DFT results

Formula & Case & Theory & Remark & ⁶⁷Zn HFC tensor eigenvalue of least magnitude [MHz] & Principal component of A(⁶⁷Zn) with the second-largest absolute value [MHz] & ⁶⁷Zn A-tensor principal value (largest by magnitude) [MHz] \\
\hline
zinc monoxide & K at the Zn position, charge 0, spin 1/2, about Cs symmetry, nucleus: Zn with 4 O at 1.93 to 2.04 Å, 2.04 Å from the atom with the most spin, mean of 2 alike & DFT-HSE06 & the isotropic part lacks core polarization & -13.9 & -15.8 & -18.0 \\